Computed values

We ran GGA-PBEsol on a (001)-oriented surface of cubic GaYF$_6$ [Fm-3m] (4.1 Å film) and found that its surface energy per unit area is 0.7 J/m².
When a (110)-oriented surface of tetragonal CuMoZr$_2$ [P4/mmm] (4.7 Å film) is calculated with r²SCAN, the calculated E$_g$ is 0.0 eV.
When a neutral vacancy on the zinc sublattice (V$_{Zn}$) (10-fold site) in monoclinic Zn$_5$PdSc$_2$ [P2$_1$/m] (32-atom cell, from the pure elements) is calculated with GGA-PBEsol, the ΔE$_f$ is 0.8 eV.
We ran optPBE-vdW on orthorhombic IrY$_3$ [Pnma] (remark: doubtful: it includes the strain energy of another functional's geometry) and found that its heat of formation is -0.6 eV atom⁻¹.